Calculated properties

ordered Hf0.5Zr0.5O2 [#65], substitutional selenium on the oxygen site (Se_O), 4j site coordinated to 2 Hf and 1 Zr atoms, average bond length 2.10 Å by r2SCAN with HSE06 band edges (remark: an unsure finite-size correction; such peaks were too low in GaN) -> E_em (radiative e⁻ capture, initial charge +6) 1.22 eV
hydroxylated monoclinic HfO2(-111), with 2.3 terminal OH and 2.3 bridging OH per nm², reaction O-H* + O-WF5* → (O)2WF4* + HF (later ligand exchange; following O-H* + WF6 → O-WF5* + HF; the grafted W is bonded to two O of the surface), 1.31 nm² cell by HSE06-D3(BJ)//r2SCAN+rVV10 -> calculated initial band gap E_g of the thin slab with its surface states 4.94 eV, highest occupied orbital energy E_HOMO of the unreacted slab (vacuum level at zero) -8.60 eV, lowest unoccupied energy level of the starting slab with respect to vacuum -3.66 eV, calculated band gap of the thin slab at the transition state (surface states included) 3.79 eV, calculated E_gap (thin slab, incl. surface states, after reaction, any gas product removed) 3.58 eV, highest occupied orbital energy E_HOMO of the reacted slab (vacuum level at zero, any gaseous product desorbed) -7.89 eV
tetragonal strontium titanate [#140], substitutional mercury on the titanium site (Hg_Ti), total spin moment of 0 μB in the 0 charge state and 1 μB in the -1 charge state, with a metastable structure in the 0 charge state by DD-r2SCAN + one-dimensional multiphonon theory with HSE06 coupling (remark: one charge is never the lowest (negative U); depends on the cell's size; may include a distortion of the host itself; such values missed their lab check badly, and real capture can be far faster) -> direct multiphonon-emission cross section for conduction-band electron capture at 300 K, q = 0 1.3e-18 cm²
clean Cu(111), reaction NMe2* → MeN=CH2* + H* (ligand's decomposition on a metal; following HNMe2 → NMe2* + H), lateral cell area of 0.88 nm² by r2SCAN+rVV10 -> activation energy 1.02 eV, energy barrier of the reverse step 0.85 eV